the gas-phase formation of WH₃Cl₂ and SiH₃Cl from WH₂Cl₃ and SiH₄ via ligand exchange was studied in ωB97M-V//ωB97X-D3(BJ) (remark: not checked against measurements; a structure keeps a stray imaginary mode; strong spin-orbit coupling is left out), where its enthalpic barrier at 298 K from infinitely separated reactants along the doublet reaction path equals 53.1 kJ/mol.

the surface reaction Si₃H₈(ads) → SiH₃SiH₂SiH₂(ads) + H(ads) on Ni/Si-terminated NiSi(111) initially covered with CH₂CHCH₂ at 1.7 per nm² (1.16 nm² cell) was studied in RPBE//rev-vdW-DF2 (remark: the saddle has no imaginary mode on a rigid slab; any barrier to entering the layer is left out; the saddle is mainly another motion than the bond's breaking), where its transition-state energy referenced to the vapor-phase reactant equals 0.55 eV.

Within r2SCAN, C bound to the Si vacancy in hexagonal pentatitanium trisilicide (P6₃/mcm) (C next to 6 Ti, including the vacancy's formation, C taken from diamond, removed Si referred to the pure element) (remark: not checked against measurements) is found to have a solution energy E_sol excluding zero-point energy of 1.79 eV.

Within r²SCAN ΔSCF on r²SCAN+rVV10 geometries, a Br atom (in BrSi; bonded to Si) of reacted SiBr4 (split into BrSi (on Co) and 3 × Br (on Co)) on clean Co(0001) (coverage 1.19 per nm²) (remark: not checked against measurements; other products may be lower) is found to have a Br 3d5/2 BE shift (after adding the work function of the surface without adsorbates, reference: Br attached to Si in SiBr₄ vapor) of -2.20 eV, a Br 3d5/2 BE shift, initial-state part (adsorbate-free surface WF added, reference: Br bonded to Si in gas-phase SiBr₄) of 0.17 eV and an electronic relaxation part of the work-function-corrected bromine 3d5/2 XPS shift vs. Br attached to Si in SiBr₄ vapour (Φ of the adsorbate-free surface added) of -2.37 eV.

Within PBEsol ΔSCF on r²SCAN+rVV10 geometries, a C atom (bonded to 3 H and C) of intact adsorbed Si(nPr)(OMe)3 on clean Ru(0001) (coverage 0.63 per nm²) (remark: its lab check passed, but had no case like this) is found to have an EB(C 1s) (EF = 0, calibrated to one experimental line) of 284.38 eV.

The reaction W-O + H2S → W-SH + H-O of one molecule with one W-O bond in amorphous WO3 (at one 1.7 Å bond picked for a low transition state, with the attacked W bonded to 4 O, and the leaving O to 1 W) was studied in r²SCAN on r²SCAN+rVV10 geometries (remark: barely checked against measurements; a learned potential made the glass; other bonds change too; its cells are open ones, with large voids; probably about 0.2 eV too low, to judge by coupled cluster on molecules; the search is unsure in glasses with a metal; includes the molecule's move from another atom, where it may react more easily; the attacked bond doesn't fully break), where its Ea (from the molecule's lowest state next to the bond) equals 0.54 eV.

Within rev-vdW-DF2, the dissociative step O₂* → 2 O* on the Rh(211) slab precovered to 1.7 MeCp nm⁻² (1.78 nm² cell) (remark: this method missed its lab check on clean surfaces' barriers; the layer has a lower arrangement that the search missed; counts from the reactant's rearranged layer; the top may be too high, as its layer is in a higher form than the reactant's) is found to have a transition-state energy relative to the separately adsorbed products of 2.51 eV.

An O atom (bonded to 2 Ga and 1 Zn; 2.87 Å from the defect) at an O vacancy (charge 0; the missing O was bonded to 2 Ga and 2 Zn; nearest metals Zn at 1.5 Å, Ga at 1.5 Å, Zn at 2.3 Å, Ga at 2.3 Å and Ga at 3.5 Å) in amorphous InGaZnO_x (In/Ga/Zn molar ratio 1/3/2) was studied in HSE06 on r²SCAN geometries (remark: such values missed their lab check; a learned potential made the glass), where its ¹⁷O NMR quadrupolar coupling parameter C_Q equals 4.76 MHz.